First-principles data

Crystal & Space group & Case & Method & Mean distance to the nearest neighbour [Å] & Distance between the film's outermost nuclei [Å] & Shortest distance between two atoms [Å] \\
\hline
Ag9Cu & C2/m & (110) surface, 11.2 Å film & DFT (r2SCAN) & 2.762 & 10.67 & 2.656 \\
MoTa2Ti6 & #147 & (11-20) facet, 3.9 Å film & DFT (r2SCAN) & 2.577 & 2.751 & 2.409 \\
Be2CdSe3 & Fdd2 & (010) surface, 11.6 Å film & hybrid DFT (HSE06) & 2.262 & 9.901 & 2.134 \\
Sc2PBi & P63/mmc & (11-20) surface, 5.7 Å film & DFT (r2SCAN) & 2.649 & 4.660 & 2.525 \\